A free-standing 0.71 nm thick (110) film of Al (Fm-3m) (5 atomic layers) was studied in r2SCAN (remark: not checked against measurements), where its formation energy per atom relative to the parent bulk crystal at 0 K equals 0.303 eV atom⁻¹ and its excess energy normalized by the nominal surface area at 0 K equals 1.08 J m⁻².